DFT results

| Compound | Space group | Method | Lattice constant a [Å] | Lattice constant c [Å] |
|---|---|---|---|---|
| Sc$_4$Pd$_2$AuAg | R$\bar{3}$m, #166 | r2SCAN | 4.735 | 23.25 |